Calculated properties

We ran PBEsol on polar orthorhombic (Pca2_1) Hf0.5Zr0.5O2, Mg on 3.12% of cation sites, compensating O vacancies on 1.56% of O sites, uncompensated O vacancies on 1.56% of O sites (zero stress, single Zr16Hf15MgO62 SQS, single domain, axis 1 ∥ long axis, axis 3 ∥ P (fluorite reference)) (remark: not checked against measurements) and found that its C44 is 74 GPa, its C55 is 76 GPa and its C66 is 115 GPa. We ran r2SCAN+rVV10 on the band of the C-C stretch of CH bonded to two C (mixed with the bend of CH bonded to two C; the 3rd highest in wavenumber of 4 such; one mode per cell) at the reacting site after the step RuCp2 → Ru(C5H5)* + C5H5* on clean Al(111) (1.1 nm² surface cell) (remark: such values missed their lab check in r2SCAN+rVV10; the product may have lower forms) and found that its harmonic normal-mode frequency is 1131 1/cm and its harmonic wavenumber ν̃ of the deuterated analogue (D instead of H) is 1068 1/cm. We ran harmonic transition-state theory on r2SCAN+rVV10//rev-vdW-DF2 on the surface reaction CH3OH* → CH2OH* + H* over Rh(111) at a Me-amd coverage of 2.5 per nm² (1.57 nm² cell, Me-amd: N,N'-dimethylacetamidinate) (remark: the same calculation in rev-vdW-DF2 missed its lab check on clean surfaces' barriers; any barrier to entering the layer is left out; the slab's lower magnetic state isn't used) and found that its log10(reaction probability per collision from the gas) at 300 °C, site blocking by the layer ignored is -2.2. We ran rev-vdW-DF2 on enolic hexafluoroacetylacetone on pristine titanium(0001) (coverage 0.84 per nm², reacted: split into C5HO2F4 (on Ti), 2 × F (on Ti) and H (on Ti), 1 O-H and 2 C-F bonds opened) (remark: the same calculation in r2SCAN+rVV10 missed its lab check; the program warned about an electronic state; other products may be lower) and found that its reactive chemisorption energy, gas-phase reference (negative = exothermic) is -11.35 eV. When the band of the bend of CH bonded to two C and Ru (the 8th highest in wavenumber of 8 such; 2 modes per cell) at the reacting site after the step Ru(chd)(CO)3 → Ru(chd)(CO)2* + CO (chd = 1,3-cyclohexadiene) on OH-terminated α-cristobalite SiO2(101) with 4.9 single Si-OH groups per nm² (1.6 nm² surface cell) is calculated with r2SCAN+rVV10 (remark: the product may have lower forms), the proportion of the band due to the named motion is 68 %. We ran r2SCAN on the (Al_Ga + V_Ga) complex in α-GaN (charge -1, C1 symmetry, local vibrational mode: the 4th highest of 5, in a phonon gap) (remark: its lab check passed, but had no case like this) and found that its mode frequency (harmonic) is 395 1/cm. When interstitial H in amorphous In-Ga oxide (In:Ga = 2:1) (mean over samples) is calculated with HSE06 + transition-state theory with r2SCAN prefactors (remark: a learned potential made the glass; the activation energy is too high, to judge by measurements), the trap-limited defect diffusivity at 100 °C as log10(D in cm²/s), E_F at the CBM, trapping in charge state -1 is -18.5. We ran HSE06 on the Zn_Y defect in cubic Y2O3 (yttrium site having 6 oxygen neighbours, mean distance 2.28 Å, excess of spin-up over spin-down worth 3 μB at charge +2 and 2 μB at charge +1, charge +2 relaxed to a metastable form) (remark: the same atoms are lower as another defect; such values missed their lab check) and found that its structural relaxation energy of the q = +2 state from the atomic positions of the q = +1 state is 0.54 eV, its mean number of phonons emitted (Huang–Rhys factor) on relaxing in charge state +2 from the charge +1 geometry is 13, its accepting-mode phonon energy ħΩ for charge state +2, along the +2/+1 configuration coordinate is 27 meV, its structural relaxation energy of the q = +1 state from the atomic positions of the q = +2 state is 1.25 eV, its mean number of phonons emitted (Huang–Rhys factor) on relaxing in charge state +1 from the charge +2 geometry is 31 and its accepting-mode phonon energy ħΩ for charge state +1, along the +2/+1 configuration coordinate is 35 meV. We ran PBEsol on r2SCAN geometries on an K atom occupying an Zr site in amorphous Zr41Si11N48 (avg. over sites) (remark: not checked against measurements; a learned potential made the glass; only 2 sites gave a value; sites were chosen for an easy hop of the host's atom) and found that its vacancy binding energy, E_b, with a neighbouring Zr vacancy (positive if attractive) is -0.13 eV, its jump barrier into an adjacent zirconium vacancy is 0.74 eV and its relative activation energy for vacancy hopping vs Zr (barrier difference less binding) is -1.62 eV. When interstitial Sn in amorphous ZrO2 (energetically preferred site of each cell, arithmetic mean over cells) is calculated with HSE06 on r2SCAN geometries (remark: not checked against measurements; a learned potential made the glass), the ε(2+/0) − E_v is 4.10 eV. When an O atom (neighbours Ga at 1.89 Å (which has 5 O), Ga at 1.92 Å (5 O), In at 2.17 Å (5 O)) in amorphous mixed oxide of indium, gallium and zinc in the atomic proportions 2:1:2 (sample 6, generated by quenching, no defect introduced, smeared by 1 eV, energy axis anchored to the peak position measured for ZnO) is calculated with r2SCAN with a full core hole (remark: not checked against measurements; a learned potential made the glass), the absolute height of the 1st of 4 peaks in the oxygen K-edge absorption spectrum is 1.05 Mb, the oxygen K-edge photoabsorption cross section at peak 2 of 4 is 0.72 Mb, the O K-edge XANES intensity at the top of peak 3 of 4 (as a cross section) is 0.74 Mb and the maximum cross-section of the 4th of 4 peaks in the O K-edge absorption spectrum is 0.46 Mb. When an ordered monolayer of the carboxylic acid C13H26O2 (R-COOH → RCOO* + H*, R = dodecyl, H* on a surface anion) on pristine (010) surface of β-Ga2O3 (4.37 molecules per square nanometre, with 3 in the computational cell) is calculated with rev-vdW-DF2 (remark: not checked against measurements; the uncoated surface has a lower, rebuilt form), the energy change per molecule on reaction of the gas with the uncoated surface (negative if energy is released) is -3.29 eV and the energy change per unit area on reaction of the gas with the uncoated surface (negative if energy is released) is -14.4 eV/nm². When the reaction Mg-O + NH3 → Mg-NH2 + H-O of one molecule with one Mg-O bond in amorphous CaMgSi2O6 (at one 1.99 Å bond picked as typical, with the attacked Mg bonded to 5 O, and the leaving O to 1 Si, 1 Mg and 1 Ca at angles of 101° and 114° to the bond) is calculated with r2SCAN+rVV10 (remark: a learned potential made the glass), the calculated band gap E_g at Γ of the pristine host (no molecule present) is 4.42 eV and the calculated Γ–Γ gap of the periodic cell at the reactant-complex geometry is 4.36 eV. When the (V_O + V_O) complex in HfZrO4 (Pc, no. 7) (Hf2Zr1-coordinated O site (⟨d⟩ 2.11 Å) and Hf2Zr2-coordinated O site (⟨d⟩ 2.19 Å), net magnetization 1 μB at charge -1, 0 μB at charge -2, charge -1 in a metastable form) is calculated with HSE06 (remark: one charge is never the lowest (negative U); such energies were too low in their lab check), the vertical optical ionization energy, electron to the conduction band, initial charge state -2 is 1.50 eV. When an O atom (bonded to 2 In and 2 Ga at 1.92 to 2.28 Å) in amorphous mixed oxide of indium, gallium and zinc in the atomic proportions 1:4:1 (quenched structure 8, no defects) is calculated with HSE06 on r2SCAN geometries (remark: such values missed their lab check; a learned potential made the glass), the C_Q (e²qQ/h) of ¹⁷O is -1.64 MHz. When the Zn_Hf defect in zircon-type HfSiO4 (M_tot = 1 μ_B at q = +1, M_tot = 0 μ_B at q = 0) is calculated with HISS (remark: the same atoms are lower as another defect; such values missed their lab check), the accepting-mode phonon energy ħΩ for charge state +1, along the +1/0 configuration coordinate is 29 meV, the structural relaxation energy of the q = 0 state from the atomic positions of the q = +1 state is 1.63 eV, the mean number of phonons emitted (Huang–Rhys factor) on relaxing in charge state 0 from the charge +1 geometry is 44, the accepting-mode phonon energy ħΩ for charge state 0, along the +1/0 configuration coordinate is 32 meV and the PL FWHM (0 K, electron capture, initial charge +1) is 0.61 eV. We ran r2SCAN+rVV10 on r2SCAN geometries on the recoil ejection of Mo from the surface of clean Mo(100) surface after addition of 10.1 F/nm² (Mo kicked along the outward surface normal, bonded to the surface by 9 Mo-Mo and 2 Mo-F bonds, 1.43 Å beneath the topmost atom, 0.79 nm² supercell, T = 0 K) (remark: the same calculation in r2SCAN missed its lab check on differences between elements' cohesive energies) and found that its ΔE for removal of neutral Mo to infinity (all atoms frozen) is 8.49 eV. When the capture of a free electron by vapor-phase TaCl4(OSiH3) with dissociation to TaCl4⁻ + SiH3O is calculated with CCSD(T)//ωB97X-D3(BJ) (remark: not checked against measurements; a ground state's spin is unsure), the thermochemical threshold E_th(0 K) is 3.00 eV. When an O atom (bonded to 1 In and 3 Zn; 3.37 Å from the defect) at interstitial H (charge +1; as a hydroxyl; nearest metals Zn at 2.5 Å, In at 2.6 Å, In at 2.6 Å, In at 2.7 Å and In at 3.1 Å) in amorphous indium zinc oxide with an atomic In:Zn ratio of 1:1 is calculated with HSE06 on r2SCAN geometries (remark: such values missed their lab check; a learned potential made the glass; includes a lasting rearrangement of the glass), the C_Q (e²qQ/h) of ¹⁷O is 2.28 MHz. When Cr on W's site in W2N (I41/amd) is calculated with RPBE on r2SCAN geometries, the local magnetic moment on Cr is 1.95 μ_B. We ran LDA on t-phase ZrO2 (space group P42/nmc) with 12.5 cation% Ti (in-plane lattice fixed to the polar phase's (111) plane at -2% biaxial strain, most stable orientation of this phase, one Zr28Ti4O64 special quasirandom structure) (remark: the same calculation in r2SCAN+rVV10 missed its lab check; the tetragonal cell is distorted, and is tetragonal only on average) and found that its ΔE vs. polar Pca21 film is -20.0 meV per formula unit. When an ordered monolayer of the thiol C8H18S (R-SH → RS* + ½ H2, R = octyl) on bare RuAl(110) (3.19 molecules per nm², 2 per cell) is calculated with rev-vdW-DF2 (remark: this kind of calculation missed its lab check; r2SCAN+rVV10's magnetism here may be an artefact; such tilts were far too large), the average angle between the molecular tails and the surface normal is 56.5 degrees. When a surface Cl atom (bonded to Ge, and to Al of the adsorbate; 0.1 Å above the adsorbate-free surface's top heavy atom) beside reacted AlMe3 (split into C2H6AlCl (with Cl from the slab, on Cl) and CH3 (on Si)) on Si0.5Ge0.5(100)-(2×1):Cl with one Cl per dimer atom (areal coverage of 0.82 per square nanometer) is calculated with HSE06 ΔSCF on r2SCAN+rVV10 geometries (remark: its lab check passed, but had no case like this; one random arrangement of the alloy; other products may be lower), the binding energy E_b of the chlorine 2p3/2 level with respect to the vacuum level of the surface without adsorbates (calibrated to one measured line) is 204.96 eV. We ran TASK on a three-N-backbonded Ga dangling bond plus SH near the interface between Si3N4 and the polar faces of GaN (d = 0.6 Å into GaN, interface 1: Ga-polar GaN(0001)/Si3N4) (remark: one site in one model; the glass itself may hold the carrier; a lower structure may be missing; the passivant also bonds to other atoms; a nearby site is lower; a lower state of another sort isn't counted; its depth differs with its charge; the same calculation in HSE06 missed its lab check) and found that its (+2/0) charge transition level above the VBM of GaN is 0.39 eV. We ran HSE06 on r2SCAN geometries on an In atom (bonded to 6 O at 2.09 to 2.35 Å) in amorphous indium zinc oxide with an atomic In:Zn ratio of 5:1 (quenched structure 7, no defects) (remark: such values missed their lab check, which had only other elements; a learned potential made the glass) and found that its C_Q (e²qQ/h) of ¹¹⁵In is -176 MHz. When the reaction Ga* + 3 F* + 3 Zn(C2H5)2(g) → Ga(C2H5)3(g) + 3 ZnF(C2H5)(g) at the added Ga atom (originally bonded to 6 F) on GaF3(01-12) with one added GaF3 unit (2.01 nm² supercell) is calculated with HSE06-D3(BJ)//r2SCAN+rVV10 (remark: r2SCAN+rVV10 missed its lab check on which materials etch), the overall reaction energy per removed atom is 1.72 eV. When an In atom (bonded to 5 O and 1 H; to 6 O without the defect; 2.02 Å from the defect) at an O vacancy with one H 3.2 Å away (charge -1; as H on metal; the missing O was bonded to 3 In and 1 Ga; the metals nearest to the vacant site are Ga at 1.7 Å, In at 1.8 Å, In at 2.5 Å, Ga at 3.6 Å and Ga at 3.7 Å) in amorphous indium gallium oxide with an atomic In:Ga ratio of 1:1 is calculated with LAK on r2SCAN geometries (remark: such values missed their lab check, which had only other elements; a learned potential made the glass; metals trap two of the electrons, and in HSE06 such forms are almost never as stable as charge +1), the C_Q (e²qQ/h) of ¹¹⁵In is -253 MHz. When a polar o-phase (Pca21) ZrO2 (011) film with 8 layers of metal ions and vacuum on both sides (P ∥ c, 4 H2O(ads) per face and 1 H⁺ transferred (+ face → − face) per 38 Å² cell) is calculated with r2SCAN+rVV10 (remark: not checked against measurements), the deviation of the cation interplanar spacing d_7,8 from its bulk value (planes indexed from the surface with positive polarization charge) is -3.4 %. When a C atom (in a molecule with no bond to the surface; bonded to H, 2 C and Co; one of 5 alike) of intact adsorbed CoCp(CO)2 on amorphous InGaZnO4 with 6.9 OH per nm² (coverage 0.86 per nm²) is calculated with PBEsol ΔSCF on r2SCAN+rVV10 geometries (remark: not checked against measurements; one small patch, and a learned potential made the glass; the surface is metastable, as it has a lower form), the core-level C 1s binding-energy shift (relative to C bonded to H, 2 C and Co in gaseous CoCp(CO)2) is -0.67 eV. We ran HSE06 on a Zn atom (bonded to 3 O at 1.98 to 2.23 Å and 1 Ga at 2.56 Å; 1.5 Å from the defect's centre; 6.5 Å into the amorphous InGa3Zn2O8 from the interface) at an O vacancy (charge 0; 6.5 Å into the amorphous InGa3Zn2O8 from the interface) in a stack of amorphous Al2O3 on amorphous InGa3Zn2O8 (remark: one small model of the interface) and found that its ground-state IAO charge of Zn is 1.29 e. When EtOH adsorbed on fluorinated rutile GeO2(110), with 5.6 terminal F and 5.6 bridging F per nm² (coverage 0.93 per nm², intact) is calculated with rev-vdW-DF2//r2SCAN+rVV10 (remark: not checked against measurements; the gap nearly closes, so it's sensitive to the cell and method; depends on the slab's thickness), the electronic adsorption energy ΔE_ads, exothermic negative is -0.46 eV. We ran RPBE//rev-vdW-DF2 on the reaction Ni(cyclo[CCHCHCHCH])(CH2CHCH2)* → Ni(CH2CHCH2)* + cyclo[CCHCHCHCH]* on Ni/Si-terminated NiSi(010) (axes b < a < c) (remark: this method puts whole depositions too far uphill; an adsorbate's ring lies on the surface, and has nearly left its metal) and found that its reaction energy with each species adsorbed separately is -0.98 eV.